Sr2Mn2Cu15 [R-3m]
functional: r²SCAN
atomic volume: 14 A^3/atom

Sc3CoAu [Fmmm]
functional: r²SCAN
shortest Sc–Co distance: 2.60 Å
Au–Au nearest-neighbor distance: 2.62 Å

Y2Rh4Zn2B [I4/mmm]
functional: r²SCAN
unscreened Drude plasma frequency ħω_p: 4.12 eV
smallest eigenvalue of the unscreened plasma frequency tensor: 4.04 eV
lowest bulk plasmon energy: 13.61 eV
absorptance averaged over the solar spectrum in the opaque limit: 45 %
luminous transmittance of a 10 nm thick film: 24 %
width of the photon-energy range with hyperbolic dispersion: 0.00 eV

Fe2Ni3 [C2/m]
functional: r²SCAN
elastic stiffness constant C46: 3.4 GPa